DFT results

We ran r2SCAN meta-GGA on OsLaBa2O6 [C2/m, No. 12] and found that its magnitude of the Os spin magnetic moment with spin-orbit coupling is 1.32 μ_B.

When Rh7Y4Ge6 [Im-3m, No. 229] is calculated with r2SCAN meta-GGA, the ΔH_f is -1.00 eV per atom.

When spinel ZnY2S4 is calculated with GW (G0W0 from r2SCAN), the calculated direct gap E_g^dir is 2.19 eV, the Z(VBM) is 0.77, the Z(CBM) is 0.80, the calculated band gap including spin-orbit coupling is 2.16 eV and the calculated lowest direct bandgap including spin-orbit interaction is 2.16 eV.

We ran r2SCAN meta-GGA on Ru3Ta2Hf [P4/mmm, No. 123] and found that its unscreened free-electron (Drude) plasma energy is 4.80 eV, its minimum principal-axis bare plasma energy ħω_p,min is 4.24 eV, its energy of the lowest plasmon mode is 15.95 eV, its solar absorptance of an opaque sample is 45 %, its luminous transmittance T_lum for a 10 nm thin film is 22 % and its spectral extent of optical hyperbolicity is 0.00 eV.

When Ti4AuC2S [P-6m2] is calculated with r2SCAN meta-GGA, the real part of the dielectric function at 633 nm is -2.9 and the ε_2 at 633 nm is 15.

When InNi2Sc2 [Cmmm, No. 65] is calculated with r2SCAN meta-GGA (remark: metallic, and in good metals electrons carry most of the heat), the B/G is 2.49, the P-wave velocity V_P is 4.96 km s⁻¹, the transverse sound velocity is 2.54 km s⁻¹, the average sound velocity is 2.84 km s⁻¹, the Debye temperature is 327 K and the minimum lattice thermal conductivity is 0.83 W m-1 K-1.

We ran r2SCAN+rVV10 on BaSnSb [P-6m2] and found that its Sn–Sb nearest-neighbor distance is 2.97 Å and its Ba–Sb nearest-neighbor distance is 3.79 Å.

When FeAuSn2 [P-3m1] is calculated with r2SCAN meta-GGA, the worst-axis ρ_0λ is 21.3 ×10⁻¹⁶ Ω m².

When In11Sb3O24 [P1, No. 1] is calculated with HSE06 hybrid DFT, the calculated energy band gap is 2.65 eV.

We ran r2SCAN+rVV10 on C15H13ClN2O2 [Cc] and found that its H–O nearest-neighbor distance is 0.99 Å, its H–N nearest-neighbor distance is 1.02 Å, its C–H nearest-neighbor distance is 1.08 Å, its C–O nearest-neighbor distance is 1.25 Å, its C–N nearest-neighbor distance is 1.29 Å and its nearest-neighbour C–C distance is 1.38 Å.

When La2NBr2F [Ibam] is calculated with r2SCAN meta-GGA, the magnitude of the N quadrupole coupling constant is 0.309 MHz, the highest-frequency N NQR line is 0.301 MHz, the EFG V_zz (Br) is 1.96 ×10²¹ V/m², the asymmetry parameter of the electric field gradient at Br is 0.95, the magnitude of the Br quadrupole coupling constant is 14.6 MHz and the highest-frequency Br NQR line is 8.33 MHz.

When Au6Pd3Ti2 [C2/m, No. 12] is calculated with r2SCAN meta-GGA, the plasma frequency is 2.92 eV, the root mean square (RMS) electron velocity on the Fermi surface is 3.49 ×10⁵ m/s, the figure of merit ρ_0λ is 21.3 ×10⁻¹⁶ Ω m², the lowest free-carrier plasma energy is 2.53 eV, the Drude plasma energy (maximum over directions) is 3.21 eV and the product of bulk resistivity and mean free path (ρ_0λ) along the optimal axis is 18.4 ×10⁻¹⁶ Ω m².

We ran r2SCAN+U on FeCoP2O7 [P1, No. 1] and found that its elastic stiffness constant C24 is 5.6 GPa, its elastic stiffness constant C25 is 4.5 GPa, its elastic stiffness constant C26 is 24.4 GPa, its elastic stiffness constant C34 is 12.3 GPa, its elastic stiffness constant C35 is 33.8 GPa and its elastic stiffness constant C36 is 12.9 GPa.

We ran r2SCAN meta-GGA on PtTa8 [Fmmm, No. 69] and found that its modulus of rigidity is 69.1 GPa, its Young's modulus is 187 GPa, its Poisson ratio is 0.36, its volumetric mass density is 17.2 g cm⁻³, its inverse volume compressibility is 216 GPa and its universal anisotropy index A^U is 0.22.

We ran r2SCAN meta-GGA on OsCaBaO6 [P312, No. 149] and found that its energy separation between the two highest valence bands is 0.08 eV.

When CoNiSe4 [P2/m, No. 10] is calculated with r2SCAN+rVV10 (remark: metallic, and in good metals electrons carry most of the heat), the B/G is 2.44, the P-wave velocity V_P is 3.86 km s⁻¹, the transverse sound velocity is 1.99 km s⁻¹, the average sound velocity is 2.22 km s⁻¹, the Debye temperature is 253 K and the minimum lattice thermal conductivity is 0.64 W m-1 K-1.

We ran r2SCAN meta-GGA on Nb2CoSrN4 [Cmcm, No. 63] and found that its Co–N nearest-neighbor distance is 1.89 Å, its Nb–N nearest-neighbor distance is 2.03 Å and its Sr–N nearest-neighbor distance is 2.47 Å.

We ran r2SCAN+rVV10 on MoV2Te5Se [Cm, No. 8] and found that its average atomic basin volume of vanadium from Bader analysis is 11.3 Å³, its average atomic basin volume of molybdenum from Bader analysis is 16.1 Å³, its average atomic basin volume of tellurium from Bader analysis is 31.9 Å³ and its average atomic basin volume of selenium from Bader analysis is 27.2 Å³.

When ScCu2Bi2O4Te2 [I4/mmm, No. 139] is calculated with r2SCAN+rVV10, the DOS at the Fermi level (SOC included) is 0.15 per eV per atom.

When PaSc2Rb2Te6 [C2/m, No. 12] is calculated with r2SCAN+rVV10, the effective mass of electrons is 1.40 m_e.

When IrFe5 [Cmmm, No. 65] is calculated with r2SCAN meta-GGA, the N_3d(E_F) of Fe in states/(eV·Fe atom) is 0.51 and the N_5d(E_F) of Ir in states/(eV·Ir atom) is 0.35.

We ran r2SCAN+rVV10 on P2O3 [P21, No. 4] and found that its B/G is 1.29, its P-wave velocity V_P is 4.40 km s⁻¹, its transverse sound velocity is 2.72 km s⁻¹, its average sound velocity is 3.00 km s⁻¹, its Debye temperature is 370 K and its minimum lattice thermal conductivity is 0.94 W m-1 K-1.

We ran r2SCAN+rVV10 on BiGaLa4N [Cmcm, No. 63] and found that its average atomic basin volume of lanthanum from Bader analysis is 25.8 Å³, its average atomic basin volume of gallium from Bader analysis is 40.6 Å³, its average atomic basin volume of bismuth from Bader analysis is 46.5 Å³ and its average atomic basin volume of nitrogen from Bader analysis is 15.3 Å³.

We ran r2SCAN meta-GGA on GaInMg [Amm2, No. 38] and found that its C_abs/V of a small sphere in water (400–700 nm) is 5.1 μm²/μm³ and its C_abs/V of a small sphere in water (700–1350 nm) is 1.2 μm²/μm³.

We ran GW (G0W0 from r2SCAN) on wurtsalt ZrZnN2 and found that its calculated direct gap E_g^dir is 3.84 eV, its Z(VBM) is 0.77, its Z(CBM) is 0.79, its calculated band gap including spin-orbit coupling is 3.13 eV and its calculated lowest direct bandgap including spin-orbit interaction is 3.84 eV.

We ran r2SCAN+rVV10 on La6AsP4 [Cmcm, No. 63] and found that its modulus of rigidity is 33.2 GPa, its Young's modulus is 85.2 GPa, its Poisson ratio is 0.28, its volumetric mass density is 5.39 g cm⁻³, its inverse volume compressibility is 65.4 GPa and its universal anisotropy index A^U is 0.40.

When PbAg2K3Cl9 [P-3m1, No. 164] is calculated with r2SCAN+rVV10, the luminous transmittance T_lum for a 10 nm thin film is 92 %, the spectral extent of optical hyperbolicity is 0.00 eV and the mean interband ε″ (800–2500 nm) is 6.0.

When MoInZnF6 [P312, No. 149] is calculated with r2SCAN+U, the opposite-spin valence band edge below the VBM is 0.35 eV and the CBM offset between the two spin channels is 0.12 eV.

We ran HSE06 hybrid DFT on Rb2VBr6 [Immm] and found that its calculated energy band gap is 1.48 eV.

When Sr6Cr9O2S22 [R-3] is calculated with r2SCAN meta-GGA, the volumetric mass density is 3.56 g cm⁻³.

When Sn2Pd7SrP2 [C2/m, No. 12] is calculated with r2SCAN meta-GGA, the 3p-projected electron count per P site in the occupied bands is 3.8 and the normalized first moment of the occupied P 3p projected density of states about E_F is -4.49 eV.

We ran r2SCAN meta-GGA on Cu15Ni2Sr2 [R-3m, No. 166] and found that its mean Bader charge on strontium atoms is 1.34 e, its mean Bader charge on nickel atoms is -0.09 e and its mean Bader charge on copper atoms is -0.17 e.